1. pre-reactive complex in the gas-phase reaction of MoF5 with (CH3)2NNH2 forming Mo(CH3N(CH3)NH)F4 and HF, in the doublet electronic state: PBE0-D3(BJ)//ωB97X-D3(BJ) (remark: not checked against measurements) ΔH(298 K) relative to separated reactants -140.1 kJ mol⁻¹
2. product complex of the gas-phase ligand exchange VOCl3 + Al(N(CH3)2)3 → VO(N(CH3)2)Cl2 + Al(N(CH3)2)2Cl, 2S+1 = 1: PW6B95-D3(BJ)//ωB97X-D3(BJ) (remark: not checked against measurements) ΔH(298 K) relative to separated reactants -220.5 kJ mol⁻¹
3. reactant complex of the gas-phase ligand exchange Ir(cod)Cp + AlCl3 → Ir(cod)Cl + AlCpCl2, singlet; cod: 1,5-cyclooctadiene: PBE0-D3(BJ)//ωB97X-D3(BJ) (remark: not checked against measurements) ΔH(298 K) relative to separated reactants -74.9 kJ mol⁻¹
4. encounter complex for gas-phase conversion of ZrHF3 and BH3 into ZrH2F2 and BH2F by ligand exchange, 2S+1 = 1: PW6B95-D3(BJ)//ωB97X-D3(BJ) (remark: not checked against measurements) ΔH(298 K) relative to separated reactants -210.9 kJ mol⁻¹
5. encounter complex in the gas-phase protolytic reaction of Al(CH3)2Cl with CH3CH2OH yielding Al(CH3CH2O)(CH3)2 and HCl, 2S+1 = 1: PBE0-D3(BJ)//ωB97X-D3(BJ) (remark: not checked against measurements) ΔH(298 K) relative to separated reactants -97.2 kJ mol⁻¹
6. product complex for the gas-phase protonolysis reaction SiF3OCH3 + CH3OH → SiF2(OCH3)2 + HF, 2S+1 = 1: r2SCAN-D4//ωB97X-D3(BJ) (remark: not checked against measurements) ΔH(298 K) relative to separated reactants 1.4 kJ mol⁻¹
7. reactant complex of the gas-phase abstraction TaH3Cp2 + Br → TaH2Cp2 + HBr, in the doublet electronic state: PBE0-D3(BJ)//ωB97X-D3(BJ) (remark: not checked against measurements; strong spin-orbit coupling is left out) ΔH(298 K) relative to separated reactants 3.8 kJ mol⁻¹
8. entrance-channel complex of gas-phase protonolysis, WOCl4 + CH3CH(CH3)OH → WO(CH3CH(CH3)O)Cl3 + HCl, 2S+1 = 1: ωB97M-V//ωB97X-D3(BJ) (remark: not checked against measurements) ΔH(298 K) relative to separated reactants -83.4 kJ mol⁻¹